Computed values

- defective α-AlF$_{3}$(01$\bar{1}$2) surface with one AlF$_{3}$ added as an ad-unit, reaction Al(OH)2* + F* → AlF(OH)2(g) at the added Al atom (originally bonded to 5 F), surface unit cell of 1.92 nm²: RPBE//r2SCAN+rVV10 (remark: not checked against measurements) E$_{des}$ of the etch product 2.42 eV
- a-ZrF$_{4}$, reaction ZrBr3* + F* → Zr vacancy + ZrFBr3(g) at a top Zr atom (originally bonded to 6 F), surface unit cell of 1.39 nm²: HSE06-D3(BJ)//r2SCAN+rVV10 (remark: not checked against measurements; a state may be metastable; one site of one small amorphous model) E$_{des}$ of the etch product 1.82 eV
- F-terminated m-HfO$_{2}$($\bar{1}$11) (18.3 F nm⁻²), reaction Hf(NH3)* + 4 F* → Hf vacancy + HfF4(NH3)(g) at a top Hf atom (originally bonded to 6 F; already out on the surface, 6.3 Å from its lattice site), 1.31 nm² cell of a rebuilt version of the surface: HSE06-D3(BJ)//r2SCAN+rVV10 (remark: not checked against measurements; the surface has many rebuilt forms, and lower ones may exist; the surface is metastable, as it has a lower form) E$_{des}$ of the etch product 2.82 eV
- unmodified α-Al$_{2}$O$_{3}$(0001) surface, reaction AlCl3(py)* + 3 H* (on O) → Al vacancy holding 3 H + AlCl3(py)(g) (py = pyridine) at a top Al atom (originally bonded to 3 O), surface unit cell of 1.37 nm²: rev-vdW-DF2//r2SCAN+rVV10 (remark: not checked against measurements; a state may be metastable) E$_{des}$ of the etch product 2.44 eV